First-principles data

ZrSn₃TeS₇ in No. 6 | MACE-MPA-0 (machine-learned potential) (remark: doubtful: it includes the strain energy of another functional's geometry) | formation enthalpy: -0.59 eV per atom
Sr₃Ga₄ in No. 71 | WC | DOS within ~0.2 eV of EF: 0.641 states/eV per atom
RhIn5 in I4/mcm | DFT-r2SCAN | a-axis lattice constant: 7.085 Å | lattice constant c: 10.77 Å
MnFe3Co3Pt in P4mm, Ni substituting for Mn, 1 in 4 | DFT-r2SCAN (remark: not the ground state) | DOS within ~0.4 eV of EF: 0.793 states/eV per atom | spin polarization around the Fermi energy: -61.12 % | net spin magnetisation per cell: 67 μB | max. atomic spin moment ms: 3.507 μB
Ba3SnN in P63/mmc, neutral Ba vacancy, 30-atom cell | DFT-PBEsol | DOS within ~0.4 eV of EF: 0.901 states/eV per atom
ordered Cd₀.₂Hg₀.₈S in No. 8 | PET-MAD-S 1.6 (machine-learned potential) | arithmetic mean of the Voigt and Reuss shear moduli: 12.00 GPa | modulus of elasticity (Hill average): 33.56 GPa | Poisson's ratio (Hill): 0.398 | speed of sound (longitudinal, polycrystalline): 3.214 km s⁻¹ | transverse wave speed cT in a polycrystalline solid: 1.322 km s⁻¹ | θD from the mean sound velocity: 150.4 K
Y4CuIn in P21/m, (110) surface, 8.3 Å film | N12 (remark: doubtful: it includes the strain energy of another functional's geometry) | surface energy σ: 1.20 J/m^2
AgHg₂TlS₄ in No. 121, cadmium atom occupying a mercury lattice site (CdHg), 1 in 8 | DFT-r2SCAN | a-axis lattice constant: 5.937 Å | lattice constant c: 11.73 Å | mean dopant-site bond length (CN = 4): 2.550 Å | atomic volume change ΔΩ/Ω0: -0.116 %
Hf3P in Cmcm, (010) surface, 15.4 Å film | WC (remark: doubtful: it includes the strain energy of another functional's geometry) | surface energy σ: 2.20 J/m^2
ordered Si₀.₅Ge₀.₅BiTe₃ in No. 157 | MACE-MPA-0+D3(BJ) (machine-learned potential) | formation enthalpy: -0.17 eV per atom
Cd4S3Te in R3m, (11-20) surface, 6.3 Å film | HISS+SOC | theoretical bandgap: 2.62 eV
SrZrPdTe₃ in No. 11, iron atom occupying a palladium lattice site (FePd), 1 in 4 | GAM (remark: doubtful: this method may have relaxed the cell to another structure than the given one) | energy of substitution: 1.59 eV